crystal  symmetry  theory  volume [Å^3/atom]
Hf₃O  R3̄c  PET-MAD-S 1.6 (machine-learned potential)  17.1